Simulation summary

| Compound | Symmetry | Case | Theory | Remark | Result |
|---|---|---|---|---|---|
| CrMnFeNi5 | Immm | - | PBEsol | doubtful | bulk modulus 207 GPa |
| černýite (SnCdCu2S4) | - | sodium-for-cadmium substitution (Na_{Cd}), 1 in 4 | r2SCAN | - | lattice constant a 5.595 Å; lattice constant c 10.88 Å; mean distance from the doped site to its 4 nearest neighbours 2.613 Å; change in volume per atom 0.419 % |
| Nb2ScO6 | P21/c, monoclinic | (001) facet, 11.3 Å film | PBEsol | - | surface energy 0.9 J/m2 |
| AcBr2I | Cmcm, orthorhombic | - | MACE-MPA-0 (machine-learned potential) | - | lowest optical phonon at the zone centre (negative if imaginary) 40.52 cm⁻¹ |